With DFT-LDA, we obtain for RuCoNiAl₃ in P4mm, tetragonal (-1% (001) biaxial strain) a density of states within about 0.2 eV of the Fermi energy of 0.393 states/eV per atom, an energy relative to the unstrained structure of 2.668 meV atom⁻¹ and an average in-plane stress (tensile positive) of -3.658 GPa.

Calculations on In2GaAl2N5 in I-4m2 with r²SCAN yield an elastic tensor component C13 of 143.9 GPa, an elastic tensor component C33 of 240.0 GPa, an elastic tensor component C44 of 121.5 GPa, a Poisson's ratio (Voigt–Reuss–Hill average) of 0.286, an empirically predicted hardness H_V of 13.29 GPa and a v_L (polycrystal) of 7.237 km/s.

Calculations on KCaI2Br in P1 (+3% biaxial strain in the (001) plane) with evGW0@r2SCAN yield a computed minimum direct band gap of 6.418 eV.

Calculations on Sn7Ge3PbSi in P3m1 with rVV10 (remark: doubtful: it includes the strain energy of another functional's geometry) yield an enthalpy of mixing ΔH_mix from the P3m1 end members Sn₇Ge₃Si₂ and Sn₇Ge₃Pb₂ of 7.383 meV atom⁻¹.

With PBEsol+D3, we obtain for Al2O3 in P63/mmc (on the lattice of Ga2O3) a computed VBM–CBM gap of 3.3 eV. In experiments on unstrained Al2O3 (α, R-3c), the band gap is 8.8 eV (direct).

Calculations on ordered Ta₀.₅Nb₀.₅SiC₂ in P3m1, trigonal (-3% (10-10) biaxial strain) with TM yield an atomic volume of 12 Å^3/atom.

Calculations on Ti₂N₂O in Cmc2₁, orthorhombic with MACE-MPA-0 (machine-learned potential) yield an atomic volume of 17 Å^3/atom.

Calculations on MgScCuSn in F-43m, cubic with r2SCAN+rVV10 yield a computed VBM–CBM gap of 0.0 eV.

With GGA-PBEsol, we obtain for cubic barium stannate (remark: doubtful) a static relative permittivity of 22. In the lab, it shows a static permittivity of 18 (298 K, at 2.5 MHz).

With r2SCAN+SOC, we obtain for TaNbSi2As2 in P4mm a density of states within about 0.2 eV of the Fermi energy of 0.203 states/eV per atom.

Calculations on Ga₆P₂AsSb₃ in P3m1, trigonal (uniaxially strained by +3.6% along [0001], zero transverse strain) with GAM yield a lowest ω_opt(Γ) (< 0 if imaginary) of 32.86 cm-1.

With EAM (force field), we obtain for Ag₄Al in Immm, orthorhombic a compression modulus of 97 GPa.

Calculations on IrAg₂CuAl₄ in P3m1, trigonal (under uniaxial strain of +1.6% in the [11-20] direction) with r2SCAN+rVV10+SOC yield a density of states within about 0.2 eV of the Fermi energy of 0.228 states/eV per atom.

Calculations on Ir2SbAsSe2 in P21 (-1.5% uniaxial strain along [001]) with r2SCAN+D3(BJ)-ATM yield a mean electronic dielectric constant ε_∞ of 15.68 and a static refractive index n(0) averaged over directions of 3.960.

With HSE, we obtain for ordered Sn₀.₅Ge₃.₅C in I-4m2, tetragonal (+1% (100) biaxial strain) (remark: doubtful) a density of states within about 0.2 eV of the Fermi energy of 0.143 states/eV per atom.

Calculations on BeCdZn₂Se₄ in R3m, rhombohedral with GGA-PBEsol yield a lowest ω_opt(Γ) (< 0 if imaginary) of 32.92 cm-1.

Calculations on ZrGaAl₂ in I4/mmm, tetragonal (pressurized to 10 GPa) with DFT-LDA yield a lowest ω_opt(Γ) (< 0 if imaginary) of 78.16 cm-1.

With EAM (force field), we obtain for Mo₄Ni₃ in P6/mmm, hexagonal a lowest ω_opt(Γ) (< 0 if imaginary) of 106.1 cm-1.

Calculations on Na2Ga2SeTe3 in C2 with r²SCAN yield a lowest ω_opt(Γ) (< 0 if imaginary) of 39.89 cm-1, a mean electronic dielectric constant ε_∞ of 5.848 and a static refractive index n(0) averaged over directions of 2.418.

With r²SCAN, we obtain for YPdZnSi₂ in I-4m2, tetragonal an electrical resistivity at 300 K of 12 μΩ cm.

Calculations on paraelectric barium aluminate with DFT-LDA (remark: doubtful: it includes the strain energy of another functional's geometry) yield a ΔH_f of -3.4 eV atom⁻¹. Measurements on BaAl2O4 (hexagonal, P63) find a formation enthalpy of -2324.2 kJ/mol (298 K).

Calculations on TiAuZn in P4mm, tetragonal with r2SCAN+rVV10 yield a net magnetic moment μ of 0.3 μ_B/atom.

Calculations on orthorhombic nickel germanide (-3% biaxial strain parallel to (001), zero out-of-plane strain) with rMS-RPBEl yield a computed VBM–CBM gap of 0.0 eV.

With HISS, we obtain for ilmenite-type zinc metastannate (under uniaxial strain of +3.6% in the [0001] direction) a lowest ω_opt(Γ) (< 0 if imaginary) of 106.2 cm-1.

With GGA-PBEsol, we obtain for MgLaAgAu in R3m, rhombohedral a ρ_0λ averaged over transport directions of 11.84 10⁻¹⁶ Ω m², a (ρλ)_ab of 9.931 10⁻¹⁶ Ω m², a Poisson's ratio (Voigt–Reuss–Hill average) of 0.330, a v_L (polycrystal) of 3.466 km/s, a shear sound speed (polycrystalline) of 1.745 km/s and an elastic Debye temperature θ_D of 205.3 K.

Calculations on BaMgPt₂Zn in I-4m2, tetragonal with TM yield an atomic volume of 21 Å^3/atom.

With GGA-PBEsol, we obtain for SrLaAgCu in F-43m, cubic (at the lattice parameters of CaLaAgCu) an electron-phonon coupling constant λ of 0.409 and an electronic mean free path ℓ at 300 K of 5.456 nm.

Calculations on FeCo₄Ge₃ in P4/mmm, tetragonal with r²SCAN yield a density of states within about 0.2 eV of the Fermi energy of 0.289 states/eV per atom, a spin polarisation near the Fermi level of 15.57 % and a maximum local spin moment of 3.179 Bohr magnetons.

With WC, we obtain for Si3C in P3m1 (at 3 GPa) a density of states within about 0.4 eV of the Fermi energy of 0.203 states/eV per atom.

With r²SCAN, we obtain for BaTiF6 in Fm-3m a ΔH_f of -3.9 eV atom⁻¹.

Calculations on Fr₅CuO₂Te in P4/mmm, tetragonal (-2% (110) biaxial strain) with HISS yield an atomic volume of 39 Å^3/atom.

With GGA-PBEsol, we obtain for ordered In₀.₅Al₀.₅P₀.₅As₀.₅ in R3m, rhombohedral (+1% (0001) biaxial strain) a lowest ω_opt(Γ) (< 0 if imaginary) of 60.68 cm-1, a mean phonon thermal conductivity κ_ph at a temperature of 300 K of 30.87 W/(m K), a phonon thermal conductivity perpendicular to the c-axis at 300 K of 33.45 W/(m K), a c-axis lattice thermal conductivity at 300 K of 25.73 W/(m K) and an orientation-averaged phonon thermal conductivity at 300 K for isotopically pure material of 30.97 W/(m K).